First-principles data

Y2ON [P4/mmm], (001) surface
functional: r2SCAN meta-GGA
E_surf: 1.18 J/m2

TiMoS [P4/nmm], (001) surface
functional: r2SCAN meta-GGA
E_surf: 0.09 J/m2

(101)-oriented Ba2AuO2Br surface [Immm, orthorhombic]
functional: r2SCAN+rVV10
E_surf: 0.54 J/m2

(10-11)-oriented WOsB4 surface [P-6m2, hexagonal]
functional: r2SCAN meta-GGA
E_surf: 3.09 J/m2

(10-10)-oriented thallium(III) chloride surface [R-3c, rhombohedral]
functional: r2SCAN+rVV10
E_surf: 0.24 J/m2

(110)-oriented AgCd4Te5 surface [Imm2, orthorhombic]
functional: DFT (PBE)
E_surf: 0.21 J/m2

KLaIr4Ga4 [P4/mmm], (001) surface
functional: DFT (PBE)
E_surf: 0.45 J/m2

(0001)-oriented LuSc4N5 surface [R-3m, rhombohedral]
functional: r2SCAN meta-GGA
E_surf: 3.32 J/m2